formula	system	theory	remark	result
Si(100)-(2×1) with H-Si-Si-H surface dimers (one H per dimer atom)	reaction Si-H* + Ru(tmm)(CO)3 → Si-Ru(CO)3(tmm·H)* (Ru(tmm)(CO)3 = tricarbonyl(trimethylenemethane)ruthenium) at a full inhibitor layer of butylphosphonic acid (bound by BuPO3H2 + H* → PC4H10O3* + H2; 5.1 per nm²), less one molecule per cell,, 1.18 nm² cell, gas at 10 Pa	transition-state theory on HSE06-D3(BJ)//r²SCAN+rVV10	not checked against measurements; a surface atom is drawn up, over an unknown barrier; from a constrained structure, not a true saddle; other bonds change too; the final products' energy is unknown; with estimated vibrations	log10 of the net rate per site in s⁻¹ at 150 °C, ignoring competing reactions -68.3; log10 of the net rate per site in s⁻¹ at 250 °C, ignoring competing reactions -55.1; log10 of the net rate per site in s⁻¹ at 350 °C, ignoring competing reactions -46.1
OH-terminated amorphous SiO₂ (4.1 OH nm⁻²)	reaction Ru(tmm)(CO)3 → Ru(tmm)(CO)2* + CO (Ru(tmm)(CO)3 = tricarbonyl(trimethylenemethane)ruthenium) at a full inhibitor layer of HCOOH (bound by HCOOH + OH* → CHO2* + H2O; 4.1 per nm²), less one molecule per cell,, 1.45 nm² cell, gas at 10 Pa	transition-state theory on ωB97M-V//r²SCAN+rVV10	not checked against measurements; one patch of a glass that a learned potential made; the slab has a lower form; with estimated vibrations	log10 of the net rate per site in s⁻¹ at 150 °C, ignoring competing reactions -15.0; log10 of the net rate per site in s⁻¹ at 250 °C, ignoring competing reactions -12.5; log10 of the net rate per site in s⁻¹ at 350 °C, ignoring competing reactions -10.7
bare Mo(110)	reaction Mo(PhEt)2 → C16H19Mo* + H* (by C-H scission; Mo(PhEt)2 = bis(ethylbenzene)molybdenum) at a full inhibitor layer of acetylacetone (enol) (bound by Hacac → C5H7O2* + ½ H2; 3.3 per nm²), 1.54 nm² cell, gas at 10 Pa	transition-state theory on r²SCAN+rVV10	not checked against measurements; assumes that the H is carried off; with estimated vibrations	log10 of the net rate per site in s⁻¹ at 150 °C, ignoring competing reactions -18.0; log10 of the net rate per site in s⁻¹ at 250 °C, ignoring competing reactions -15.0; log10 of the net rate per site in s⁻¹ at 350 °C, ignoring competing reactions -12.9
clean Ru(0001) surface	reaction Hf(NMe2)4 → C8H23HfN4* + H* (by C-H scission; Hf(NMe2)4 = tetrakis(dimethylamido)hafnium) at a full inhibitor layer of aniline (bound by aniline → C6H6N* + ½ H2; 1.9 per nm²), 1.57 nm² cell, gas at 10 Pa	transition-state theory on rev-vdW-DF2//r²SCAN+rVV10	not checked against measurements; assumes that the H is carried off; with estimated vibrations	log10 of the net rate per site in s⁻¹ at 150 °C, ignoring competing reactions 0.5; log10 of the net rate per site in s⁻¹ at 250 °C, ignoring competing reactions -0.9; log10 of the net rate per site in s⁻¹ at 350 °C, ignoring competing reactions -1.8
clean W(110) surface	reaction [C2H3O2]* + Mo(MeCp)(CO)2(NO) → [C2H3O2]Mo(MeCp)(CO)(NO)* + CO (Mo(MeCp)(CO)2(NO) = dicarbonyl(methylcyclopentadienyl)(nitrosyl)molybdenum) at a full inhibitor layer of acetic acid (bound by AcOH → C2H3O2* + ½ H2; 7.4 per nm²), less one molecule per cell,, 1.48 nm² cell, gas at 10 Pa	transition-state theory on rev-vdW-DF2//r²SCAN+rVV10	not checked against measurements; an unconfirmed saddle; with estimated vibrations	log10 of the net rate per site in s⁻¹ at 150 °C, ignoring competing reactions -27.3; log10 of the net rate per site in s⁻¹ at 250 °C, ignoring competing reactions -23.0; log10 of the net rate per site in s⁻¹ at 350 °C, ignoring competing reactions -20.1
OH-terminated amorphous Al₂O₃ (7.2 OH nm⁻²)	reaction O-H* + WCl5 → O-WCl4* + HCl at a full inhibitor layer of acetic acid (bound by AcOH + OH* → C2H3O2* + H2O; 5.4 per nm²), less one molecule per cell,, 1.11 nm² cell, gas at 10 Pa	transition-state theory on optB88-vdW//r²SCAN+rVV10	not checked against measurements; from a constrained structure, not a true saddle; one patch of a glass that a learned potential made; the reference layer relaxed to a lower form; the slab has a lower form; with estimated vibrations	log10 of the net rate per site in s⁻¹ at 250 °C, ignoring competing reactions -15.5; log10 of the net rate per site in s⁻¹ at 400 °C, ignoring competing reactions -11.6; log10 of the net rate per site in s⁻¹ at 550 °C, ignoring competing reactions -9.5
TiN(111) terminated by a full O overlayer where the next N plane would sit, with one H per three O	reaction Mo(cht)(CO)3 → Mo(cht)(CO)2* + CO (Mo(cht)(CO)3 = tricarbonyl(cycloheptatriene)molybdenum), 0.93 nm² cell, gas at 10 Pa	transition-state theory on r²SCAN+rVV10	this method missed its lab check on sticking probabilities; a higher saddle may lie on the way	log10 of the net rate per site in s⁻¹ at 150 °C, ignoring competing reactions -10.0; log10 of the net rate per site in s⁻¹ at 250 °C, ignoring competing reactions -8.4; log10 of the net rate per site in s⁻¹ at 350 °C, ignoring competing reactions -7.3; log10 of the net rate per site in s⁻¹ at 450 °C, ignoring competing reactions -6.5
amorphous HfO2 with 6.7 OH per nm²	reaction [C4H10O3P]H* + Hf(NEtMe)4 → [C4H10O3P]Hf(NEtMe)3* + HNEtMe (Hf(NEtMe)4 = tetrakis(ethylmethylamido)hafnium) at a full inhibitor layer of butylphosphonic acid (bound by BuPO3H2 + OH* → PC4H10O3* + H2O; 3.3 per nm²), 1.19 nm² cell, gas at 10 Pa	transition-state theory on HSE06-D3(BJ)//r²SCAN+rVV10	not checked against measurements; from a constrained structure, not a true saddle; one patch of a glass that a learned potential made; with estimated vibrations	log10 of the net rate per site in s⁻¹ at 150 °C, ignoring competing reactions -4.6; log10 of the net rate per site in s⁻¹ at 250 °C, ignoring competing reactions -5.1; log10 of the net rate per site in s⁻¹ at 350 °C, ignoring competing reactions -5.4
bare Si₀.₅Ge₀.₅(100) slab whose surface dimers are buckled with p(2×2) periodicity	reaction PH3 → PH2* + H*, 1.22 nm² cell, gas at 10 Pa	transition-state theory on rev-vdW-DF2//r²SCAN+rVV10	this method missed its lab check on sticking probabilities; a by-product's leaving isn't counted; a lower path may exist; one random arrangement of the alloy; the product can fall back, so it assumes a further step that takes 1 s	log10 of the net rate per site in s⁻¹ at 150 °C, ignoring competing reactions 3.8; log10 of the net rate per site in s⁻¹ at 250 °C, ignoring competing reactions 1.2; log10 of the net rate per site in s⁻¹ at 350 °C, ignoring competing reactions -0.8; log10 of the net rate per site in s⁻¹ at 450 °C, ignoring competing reactions -2.2
NH₂/NH-terminated amorphous Si₃N₄ (4.3 NH₂/nm², 4.3 NH/nm²)	reaction N-H* + HfCp(NMe2)3 → N-Hf(C5H5)(NMe2)2* + HNMe2 (HfCp(NMe2)3 = (cyclopentadienyl)tris(dimethylamido)hafnium) at a full inhibitor layer of hexafluoroacetylacetone (enol) (bound by Hhfac + NH2* → C5HO2F6* + NH3; 1.7 per nm²), 1.16 nm² cell, gas at 10 Pa	transition-state theory on r²SCAN+rVV10	not checked against measurements; a spectator ligand has slipped on or left its metal; an unconfirmed saddle; its edge-sharing tetrahedra may be unusually reactive; one patch of a glass that a learned potential made; the separated products may be too high; the slab has a lower form; with estimated vibrations	log10 of the net rate per site in s⁻¹ at 150 °C, ignoring competing reactions -20.3; log10 of the net rate per site in s⁻¹ at 250 °C, ignoring competing reactions -17.2; log10 of the net rate per site in s⁻¹ at 350 °C, ignoring competing reactions -15.1
amorphous Ta2O5 with 4.7 OH per nm²	reaction O-H* + MoOF4 → O-MoF4(OH)*, 1.27 nm² cell, gas at 10 Pa	transition-state theory on HSE06-D3(BJ)//r²SCAN+rVV10	r2SCAN+rVV10 missed its lab check on sticking probabilities; a lower path may exist; a proton moves first, over the path's highest saddle; includes a surface proton's move; one patch of a glass that a learned potential made; other bonds change too; the product can fall back, so it assumes a further step that takes 1 s; the slab has a lower form	log10 of the net rate per site in s⁻¹ at 150 °C, ignoring competing reactions -2.9; log10 of the net rate per site in s⁻¹ at 250 °C, ignoring competing reactions -2.2; log10 of the net rate per site in s⁻¹ at 350 °C, ignoring competing reactions -2.1; log10 of the net rate per site in s⁻¹ at 450 °C, ignoring competing reactions -3.4
amorphous MoO3 with 4.1 OH per nm² (a model of molybdenum's native oxide)	reaction [C2H5O]* + MoCl5 → Cl* + [C2H5O]MoCl4 at a full inhibitor layer of ethanol (bound by EtOH + OH* → C2H5O* + H2O; 3.4 per nm²), 1.46 nm² cell, gas at 10 Pa	transition-state theory on HSE06-D3(BJ)//r²SCAN+rVV10	not checked against measurements; from a constrained structure, not a true saddle; in the adsorbed product the ligand only bridges to the surface; one patch of a glass that a learned potential made; the products lie above the transition state; with estimated vibrations	log10 of the net rate per site in s⁻¹ at 250 °C, ignoring competing reactions 4.1; log10 of the net rate per site in s⁻¹ at 400 °C, ignoring competing reactions 4.0; log10 of the net rate per site in s⁻¹ at 550 °C, ignoring competing reactions 3.5
clean Cu(111) surface	reaction hexyne → C6H9* + H* (by C-H scission; hexyne = 3-hexyne), 0.88 nm² cell, gas at 10 Pa	transition-state theory on rev-vdW-DF2//r²SCAN+rVV10	this method missed its lab check on sticking probabilities; assumes that the H is carried off	log10 of the net rate per site in s⁻¹ at 150 °C, ignoring competing reactions 1.0; log10 of the net rate per site in s⁻¹ at 250 °C, ignoring competing reactions 2.4; log10 of the net rate per site in s⁻¹ at 350 °C, ignoring competing reactions 1.9; log10 of the net rate per site in s⁻¹ at 450 °C, ignoring competing reactions 1.6
OH-terminated amorphous TiO₂ (4.1 OH nm⁻²)	reaction O-H* + HfCl4 → O-HfCl3* + HCl at a full inhibitor layer of butanethiol (bound by BuSH + OH* → C4H9S* + H2O; 2.7 per nm²), 1.46 nm² cell, gas at 10 Pa	transition-state theory on ωB97M-V//r²SCAN+rVV10	not checked against measurements; an unconfirmed saddle; one patch of a glass that a learned potential made; with estimated vibrations	log10 of the net rate per site in s⁻¹ at 150 °C, ignoring competing reactions -2.8; log10 of the net rate per site in s⁻¹ at 250 °C, ignoring competing reactions 0.7; log10 of the net rate per site in s⁻¹ at 350 °C, ignoring competing reactions 3.0
hydroxylated ZrO₂(1̄11) in the monoclinic phase, with 4.5 bridging OH/nm²	reaction C4H9O2* + H2O → C4H10O2 + OH* at a full inhibitor layer of butanal (bound by butanal + H* → C4H9O*; 3.0 per nm²), 1.33 nm² cell, gas at 10 Pa	transition-state theory on ωB97M-V//r²SCAN+rVV10	r2SCAN+rVV10 missed its lab check on layers' densities and losses; a higher saddle may lie on the way	log10 of the net rate per site in s⁻¹ at 150 °C, ignoring competing reactions -13.7; log10 of the net rate per site in s⁻¹ at 250 °C, ignoring competing reactions -7.9; log10 of the net rate per site in s⁻¹ at 350 °C, ignoring competing reactions -5.4; log10 of the net rate per site in s⁻¹ at 450 °C, ignoring competing reactions -3.7